Mg4Rh5Zn (P4/mmm, tetragonal) by rev-vdW-DF2 => mean density of states in a window of roughly ±0.2 eV centred on E_F 0.684 states/eV per atom
MgNi4P2 (R-3m, rhombohedral) by SevenNet-0 (machine-learned potential) => volume per atom 12.8 Å³/atom
FePt2Ni2 (R3m, rhombohedral) by r2SCAN+rVV10 => net spin moment 1.04 μB/atom
Au4AgIn (P2/m, monoclinic) by HSE => volume per atom 18.2 Å³/atom